Calculated properties

* monolayer ZrS2 on Re(10-10): r2SCAN+rVV10 with HSE06 band edges (remark: the sheet didn't stay whole; this method failed a lab check: a barrier's change between two contacts, against spectra) n-type barrier height 0.745 eV, p-type barrier height 1.241 eV
* Cmcm BaPd(010) on I41/a NbO2(101): r2SCAN+rVV10 with HSE06 band edges (remark: this method failed a lab check: a barrier's change between two metals on one substrate) n-type barrier height 0.39 eV, p-type barrier height 1.13 eV
* CrB$_{2}$ deposited on diamond(111): r2SCAN with HSE06 band edges (remark: this method failed its lab check) n-type barrier height 4.76 eV, p-type barrier height 0.54 eV
* YSe deposited on 4H-SiC(0001): r2SCAN with HSE06 band edges (remark: this method failed its lab check) n-type barrier height 0.94 eV, p-type barrier height 2.20 eV
* GdSi deposited on CdTe(001): r2SCAN with HSE06 band edges (remark: this method failed a lab check: a barrier's change between two contacts on one III–V crystal; this method failed a lab check: a barrier's change between two nitrides or other such compounds on Si or Ge; 4f levels left out) n-type barrier height 0.37 eV, p-type barrier height 0.87 eV
* Sb_Si at the A-type CoSi$_{2}$/Si(111) interface, incorporated dose: 1.95x10^14 at/cm2: HSE06 (remark: an idealized interface; the same calculation in r2SCAN failed its lab check) barrier height for electrons (Φ$_{B}$,n) 0.19 eV, Φ$_{Bp}$ 0.97 eV
* ScNi deposited on CdSe(0001): r2SCAN with HSE06 band edges (remark: this method failed its lab check) n-type barrier height -0.33 eV, p-type barrier height 1.75 eV
* NiSi on InP(110): r2SCAN with HSE06 band edges (remark: this method failed a lab check: a barrier's change between two contacts on one III–V crystal; this method failed a lab check: a barrier's change between two nitrides or other such compounds on Si or Ge) n-type barrier height 0.24 eV, p-type barrier height 1.10 eV
* CoSi$_{2}$ deposited on Si(001), with F segregated at the interface: r2SCAN with HSE06 band edges (remark: this method failed its lab check) n-type barrier height 0.70 eV, p-type barrier height 0.41 eV
* Co(0001) on Pb-ended PbTiO3(100) (tetragonal perovskite structure): r2SCAN+rVV10 with HSE06 band edges n-type barrier height 1.02 eV
* Ta$_{2}$B deposited on 4H-SiC(0001): r2SCAN with HSE06 band edges (remark: this method failed its lab check) n-type barrier height 1.10 eV, p-type barrier height 2.04 eV
* La$_{2}$Ni$_{3}$ deposited on Ge(001): r2SCAN with HSE06 band edges (remark: this method failed its lab check) n-type barrier height 0.43 eV, p-type barrier height 0.22 eV
* Be deposited on InGaP$_{2}$(001): r2SCAN with HSE06 band edges (remark: this method failed a lab check: a barrier's change between two contacts on one III–V crystal; this method failed a lab check: a barrier's change between two nitrides or other such compounds on Si or Ge) n-type barrier height 0.59 eV, p-type barrier height 1.15 eV
* TaMoN deposited on O-terminated diamond(110): r2SCAN with HSE06 band edges (remark: this method failed its lab check) n-type barrier height 3.15 eV, p-type barrier height 2.15 eV
* AlInP$_{2}$(100) [P$\bar{4}$m2] [zincblende (110)] contacted by MoGe$_{2}$(001) [Pnma]: r2SCAN+rVV10 with HSE06 band edges (remark: this method failed a lab check: a barrier's change between two metals on one substrate) n-type barrier height 1.13 eV, p-type barrier height 1.05 eV
* Pm-3m ZrRu(110) on Fdd2 Ag2O3(010): r2SCAN+rVV10 with HSE06 band edges (remark: this method failed a lab check: a barrier's change between two metals on one substrate) n-type barrier height 0.25 eV, p-type barrier height 1.45 eV
* Pnma TiSi(210) on Ia-3 Sc2O3(100): r2SCAN+rVV10 with HSE06 band edges (remark: this method failed a lab check: a barrier's change between two metals on one substrate) n-type barrier height 1.33 eV, p-type barrier height 4.35 eV
* TaIr3 on BP(001): r2SCAN with HSE06 band edges (remark: this method failed its lab check) n-type barrier height 1.31 eV, p-type barrier height 0.64 eV
* Ir(111)/ZrSiO$_{4}$(101) (zircon structure) interface: r2SCAN+rVV10 with HSE06 band edges n-type barrier height 3.68 eV
* Te(10$\bar{1}$0) [P3$_{1}$21] contacted by Nb$_{6}$C$_{5}$(11$\bar{1}$) [C2/m]: r2SCAN+rVV10 with HSE06 band edges (remark: this method failed a lab check: a barrier's change between two metals on one substrate) n-type barrier height 0.24 eV, p-type barrier height 0.17 eV
* P6422 TaSi2(0001) on R-3m RbYS2(0001): r2SCAN+rVV10 with HSE06 band edges (remark: this method failed a lab check: a barrier's change between two metals on one substrate) n-type barrier height 2.91 eV, p-type barrier height 0.31 eV
* ScAs deposited on β-Ga$_{2}$O$_{3}$(100): r2SCAN with HSE06 band edges (remark: this method failed its lab check) n-type barrier height 0.17 eV, p-type barrier height 4.02 eV
* a-Al$_{0.6}$Mg$_{0.4}$O$_{1.11}$N$_{0.12}$ deposited on GaN: r2SCAN with hybrid band edges (remark: a learned potential made the glass; this method failed a lab check: barrier for electrons) conduction band discontinuity (Al$_{0.6}$Mg$_{0.4}$O$_{1.11}$N$_{0.12}$ relative to GaN) 1.756 eV
* monolayer α-In2Se3 (tetrahedral In down) on PdTe2: r2SCAN+rVV10 with HSE06 band edges (remark: this method failed a lab check: a barrier's change between two contacts, against spectra) n-type barrier height 0.674 eV, p-type barrier height 0.864 eV